Computed values

Q: What does r²SCAN give for Rb3NiH5 (P4/mbm, no. 127)?
A: The electron density of states mass is 3.3 m_e, the effective density of conduction states at 300 K is 1.5e+20 per cm³, the distance to the next conduction band is 0.00 eV, the hole mass is 20 m_e, the hole density of states mass is 19 m_e and the effective density of valence states at 300 K is 2e+21 per cm³.

Q: What does r²SCAN give for Rb3LiZn2F8 (P-3m1, no. 164)?
A: The electron density of states mass is 0.60 m_e, the effective density of conduction states at 300 K is 1.2e+19 per cm³, the distance to the next conduction band is 1.96 eV, the hole mass is 9.0 m_e, the hole density of states mass is 23 m_e and the effective density of valence states at 300 K is 2.8e+21 per cm³.

Task: estimate the r²SCAN+rVV10 result for In3AlSb4 (I-42m, no. 121).
Answer: electron density of states mass 0.041 m_e, effective density of conduction states at 300 K 2.1e+17 per cm³, distance to the next conduction band 0.80 eV, hole mass 0.34 m_e, hole density of states mass 0.91 m_e and effective density of valence states at 300 K 2.2e+19 per cm³

Task: estimate the r²SCAN+rVV10 result for K2SrPaSe4 (P2/m, no. 10).
Answer: electron density of states mass 6.3 m_e, effective density of conduction states at 300 K 4e+20 per cm³, distance to the next conduction band of its spin 0.10 eV, hole density of states mass 24 m_e, effective density of valence states at 300 K 3e+21 per cm³ and distance to the next valence band of its spin 1.47 eV

Task: estimate the r²SCAN+U result for FeV2O4 (C2/c).
Answer: electron density of states mass 8.2 m_e, effective density of conduction states at 300 K 5.9e+20 per cm³, distance to the next conduction band of its spin 0.03 eV, distance to the conduction bottom of the other spin 0.35 eV, hole mass 4.8 m_e and hole density of states mass 4.5 m_e

Task: estimate the r²SCAN+U result for kröhnkite-type Na2Fe(SO4)2·2H2O.
Answer: electron density of states mass 23 m_e, effective density of conduction states at 300 K 2.8e+21 per cm³, distance to the next conduction band of its spin 0.00 eV, hole density of states mass 26 m_e, effective density of valence states at 300 K 3.4e+21 per cm³ and distance to the next valence band of its spin 0.00 eV

Q: What does r²SCAN+rVV10 give for C10H24N2O2 (P21, no. 4)?
A: The electron density of states mass is 2.5 m_e, the effective density of conduction states at 300 K is 1e+20 per cm³, the distance to the next conduction band is 0.50 eV, the hole mass is 27 m_e, the hole density of states mass is 22 m_e and the effective density of valence states at 300 K is 2.5e+21 per cm³.

Q: What does r²SCAN give for K2NaScO3 (Cmme, no. 67)?
A: The electron density of states mass is 0.48 m_e, the effective density of conduction states at 300 K is 8.4e+18 per cm³, the distance to the next conduction band is 1.57 eV, the hole mass is 8.6 m_e, the hole density of states mass is 13 m_e and the effective density of valence states at 300 K is 1.1e+21 per cm³.

Q: What does r²SCAN+rVV10 give for RbLuNiS3 (P21/m)?
A: The electron density of states mass is 2.4 m_e, the effective density of conduction states at 300 K is 9.6e+19 per cm³, the distance to the next conduction band of its spin is 0.21 eV, the hole mass is 1.1 m_e, the hole density of states mass is 2.2 m_e and the effective density of valence states at 300 K is 8.3e+19 per cm³.

Task: estimate the r²SCAN result for RbAcW2O8 (C2/m, no. 12).
Answer: electron density of states mass 11 m_e, effective density of conduction states at 300 K 9.4e+20 per cm³, distance to the next conduction band 0.00 eV, hole mass 5.7 m_e, hole density of states mass 8.7 m_e and effective density of valence states at 300 K 6.4e+20 per cm³

Task: estimate the r²SCAN result for LaPaN2Se (I4mm, no. 107).
Answer: electron density of states mass 2.1 m_e, effective density of conduction states at 300 K 7.5e+19 per cm³, distance to the next conduction band 0.14 eV, hole mass 0.91 m_e, hole density of states mass 2.6 m_e and effective density of valence states at 300 K 1e+20 per cm³

Q: What does r²SCAN give for BaSn2F10 (C2/c, no. 15)?
A: The electron density of states mass is 0.68 m_e, the effective density of conduction states at 300 K is 1.4e+19 per cm³, the distance to the next conduction band is 0.75 eV, the hole mass is 17 m_e, the hole density of states mass is 14 m_e and the effective density of valence states at 300 K is 1.3e+21 per cm³.

Task: estimate the r²SCAN+rVV10 result for K3Tm3NpS8 (R-3m, no. 166).
Answer: electron density of states mass 7.5 m_e, effective density of conduction states at 300 K 5.2e+20 per cm³, distance to the next conduction band of its spin 0.04 eV, hole mass 9.3 m_e, hole density of states mass 6.7 m_e and effective density of valence states at 300 K 4.4e+20 per cm³

Task: estimate the r²SCAN+rVV10 result for Cs4PmAc3S8 (R-3m).
Answer: electron density of states mass 0.83 m_e, effective density of conduction states at 300 K 1.9e+19 per cm³, distance to the next conduction band 0.02 eV, hole mass 1.9 m_e, hole density of states mass 5.9 m_e and effective density of valence states at 300 K 3.6e+20 per cm³

Task: estimate the r²SCAN result for Ba4Pd3ThO12 (R-3m, no. 166).
Answer: electron density of states mass 18 m_e, effective density of conduction states at 300 K 2e+21 per cm³, distance to the next conduction band 0.00 eV, hole mass 4.5 m_e, hole density of states mass 8.6 m_e and effective density of valence states at 300 K 6.3e+20 per cm³

Task: estimate the r²SCAN result for SnIrTe (P21/c, no. 14).
Answer: electron density of states mass 1.7 m_e, effective density of conduction states at 300 K 5.6e+19 per cm³, distance to the next conduction band 0.00 eV, hole mass 0.34 m_e, hole density of states mass 0.49 m_e and effective density of valence states at 300 K 8.5e+18 per cm³

Task: estimate the r²SCAN+rVV10 result for UOIBr2 (C2/m, no. 12).
Answer: electron density of states mass 19 m_e, effective density of conduction states at 300 K 2.2e+21 per cm³, distance to the next conduction band of its spin 0.10 eV, hole mass 1.4 m_e, hole density of states mass 5.0 m_e and effective density of valence states at 300 K 2.8e+20 per cm³

Task: estimate the r²SCAN result for K3NiO2 (P42/mnm).
Answer: electron density of states mass 5.2 m_e, effective density of conduction states at 300 K 3e+20 per cm³, distance to the next conduction band of its spin 0.00 eV, distance to the conduction bottom of the other spin 0.55 eV, hole mass 31 m_e and hole density of states mass 21 m_e

Q: What does r²SCAN+U give for Mn3Cr3Te2O16 (P1, no. 1)?
A: The electron density of states mass is 2.1 m_e, the effective density of conduction states at 300 K is 7.5e+19 per cm³, the distance to the next conduction band of its spin is 0.26 eV, the distance to the conduction bottom of the other spin is 1.23 eV, the hole mass is 1.9 m_e and the hole density of states mass is 2.0 m_e.

Q: What does r²SCAN give for CsRbMgF4 (I4mm)?
A: The electron density of states mass is 0.50 m_e, the effective density of conduction states at 300 K is 8.9e+18 per cm³, the distance to the next conduction band is 0.91 eV, the hole mass is 2.9 m_e, the hole density of states mass is 7.5 m_e and the effective density of valence states at 300 K is 5.2e+20 per cm³.

Task: estimate the r²SCAN result for Cs2KBiF6 (Fm-3m).
Answer: electron density of states mass 4.8 m_e, effective density of conduction states at 300 K 2.6e+20 per cm³, distance to the next conduction band 0.13 eV, hole mass 3.9 m_e, hole density of states mass 7.8 m_e and effective density of valence states at 300 K 5.5e+20 per cm³

Task: estimate the r²SCAN result for NaBaFeH6 (F-43m).
Answer: electron density of states mass 1.3 m_e, effective density of conduction states at 300 K 3.8e+19 per cm³, distance to the next conduction band of its spin 1.52 eV, distance to the conduction bottom of the other spin 0.67 eV, hole mass 36 m_e and hole density of states mass 23 m_e

Q: What does r²SCAN+rVV10 give for CaBi2Se4 (R-3m)?
A: The electron density of states mass is 0.29 m_e, the effective density of conduction states at 300 K is 4e+18 per cm³, the distance to the next conduction band is 0.35 eV, the hole mass is 0.60 m_e, the hole density of states mass is 0.55 m_e and the effective density of valence states at 300 K is 1e+19 per cm³.

Q: What does r²SCAN+rVV10 give for NpBrCl2 (Cc, no. 9)?
A: The electron density of states mass is 12 m_e, the effective density of conduction states at 300 K is 1.1e+21 per cm³, the distance to the next conduction band of its spin is 0.00 eV, the distance to the conduction bottom of the other spin is 0.79 eV, the hole mass is 4.4 m_e and the hole density of states mass is 3.1 m_e.

Q: What does r²SCAN give for wurtzite-stannite CZGeS?
A: The electron density of states mass is 0.20 m_e, the effective density of conduction states at 300 K is 2.3e+18 per cm³, the distance to the next conduction band is 0.37 eV, the hole mass is 0.89 m_e, the hole density of states mass is 1.1 m_e and the effective density of valence states at 300 K is 3.1e+19 per cm³.

Q: What does r²SCAN+rVV10 give for C7H13NO2S2 (P21, no. 4)?
A: The electron density of states mass is 7.0 m_e, the effective density of conduction states at 300 K is 4.7e+20 per cm³, the distance to the next conduction band is 0.00 eV, the hole mass is 4.2 m_e, the hole density of states mass is 5.6 m_e and the effective density of valence states at 300 K is 3.4e+20 per cm³.

Task: estimate the r²SCAN+rVV10 result for RbCeSe4 (P4/nbm, no. 125).
Answer: electron density of states mass 2.9 m_e, effective density of conduction states at 300 K 1.3e+20 per cm³, distance to the next conduction band of its spin 0.00 eV, distance to the conduction bottom of the other spin 0.12 eV, hole mass 5.3 m_e and hole density of states mass 4.9 m_e

Task: estimate the r²SCAN+rVV10 result for InAl2Cl8 (C2/m, no. 12).
Answer: electron density of states mass 7.8 m_e, effective density of conduction states at 300 K 5.5e+20 per cm³, distance to the next conduction band of its spin 2.87 eV, hole mass 13 m_e, hole density of states mass 14 m_e and effective density of valence states at 300 K 1.3e+21 per cm³

Q: What does r²SCAN+U+rVV10 give for CsNpVI6 (P312)?
A: The electron density of states mass is 21 m_e, the effective density of conduction states at 300 K is 2.4e+21 per cm³, the distance to the next conduction band of its spin is 0.00 eV, the distance to the conduction bottom of the other spin is 0.66 eV, the hole mass is 6.1 m_e and the hole density of states mass is 5.3 m_e.

Task: estimate the r²SCAN result for LiEuCu2F8 (I422, no. 97).
Answer: electron density of states mass 16 m_e, effective density of conduction states at 300 K 1.6e+21 per cm³, distance to the next conduction band of its spin 4.73 eV, distance to the conduction bottom of the other spin 1.47 eV, hole mass 21 m_e and hole density of states mass 8.7 m_e

Q: What does r²SCAN+rVV10 give for K2AgCaBr5 (Cmc21, no. 36)?
A: The electron density of states mass is 0.37 m_e, the effective density of conduction states at 300 K is 5.6e+18 per cm³, the distance to the next conduction band is 0.64 eV, the hole mass is 2.2 m_e, the hole density of states mass is 3.0 m_e and the effective density of valence states at 300 K is 1.3e+20 per cm³.

Task: estimate the r²SCAN+U result for Zn3Co2Fe12O24 (Imm2, no. 44).
Answer: electron density of states mass 6.0 m_e, effective density of conduction states at 300 K 3.7e+20 per cm³, distance to the next conduction band of its spin 0.00 eV, distance to the conduction bottom of the other spin 1.02 eV, hole mass 6.0 m_e and hole density of states mass 4.4 m_e